First-principles data

formula	symmetry	case	functional	remark	result
Ga4Al3In3P4Sb6	Cm	-	PET-OMat-S (machine-learned potential)	-	ΔHf -0.2 eV per atom
La8Ir3RhAu3	R-3m	neutral iridium vacancy (VIr), simulation box of 30 atoms	DFT (r2SCAN)	-	average outward breathing displacement of the defect's nearest neighbours 0.109 Å; maximum change in position of a host atom 0.114 Å
LiVF6	C2/m	-	HISS	-	calculated widest DOS gap near the Fermi level EF 5.922 eV; calculated E_gap (HOMO-LUMO) 5.922 eV
Rb2SrZn2SeS3	Cm	-	DFT (r2SCAN)	-	volumetric mass density 3.809 g/cm3; average nearest-neighbour interatomic distance 2.638 Å; cell parameter a 16.00 Å; cell parameter along the b axis 4.111 Å; c-axis lattice parameter 8.010 Å; β (conventional cell) 110.9 degrees
LaNiCuSi2	P4/nmm	-	optPBE-vdW	-	density of electronic states g(E) within roughly 0.2 eV on either side of the Fermi level 0.400 states/eV per atom
BaB6	Pm-3m	substitutional lanthanum impurity at the barium site (LaBa), 1 out of 4	TPSS	-	calculated E_gap (HOMO-LUMO) 0.000 eV
Rb3ScBr6	R-3	-	DD-RSH-CAM	-	calculated widest DOS gap near the Fermi level EF 7.060 eV; calculated E_gap (HOMO-LUMO) 7.060 eV
GeAs2Te4	R-3m	sheet, 1 monolayer	hybrid DFT (HSE06)	-	E_vac − E_CBM 4.1 eV
AuAg12Sn6	R-3	-	r2SCAN+rVV10	-	density of electronic states g(E) within roughly 0.4 eV on either side of the Fermi level 0.293 states/eV per atom
corundum-type Ti2O3	R-3c	Fe substituting for Ti, 1 in 16	DFT-PBEsol	-	ΔE_sub 3.6 eV
1T-TaS2	-	substitutional zinc impurity at the tantalum site (ZnTa), 25% Zn doping	HSE06+D3(BJ)	-	density of electronic states g(E) within roughly 0.4 eV on either side of the Fermi level 0.230 states/eV per atom
TiMnRuSn	F-43m	(110) face, film thickness 4.3 Å	MVS	doubtful	net magnetization 0.7 Bohr magnetons per atom
NbPtPd4	Cmmm	-	r2SCAN+D3(BJ)-ATM	-	density of electronic states g(E) within roughly 0.4 eV on either side of the Fermi level 0.653 states/eV per atom
La2Ni4InGa3	P-4m2	neutral La-on-Ga antisite (4-fold site), 30-atom cell, from the pure elements	rev-vdW-DF2	doubtful: it includes the strain energy of another functional's geometry	E_form 1.3 eV
Ba5V5O14	P-3m1	substitutional calcium impurity at the barium site (Ca_Ba) (9-fold site), 1 out of 5	hybrid DFT (HSE06)	doubtful	net spin magnetization integrated over the cell 5 μ_B; largest on-site spin moment 2.298 μ_B
Cs2NpBr6	Fm-3m	(111) face, film thickness 12.7 Å	DFT-PBEsol	doubtful	E_vac − EF 4.8 eV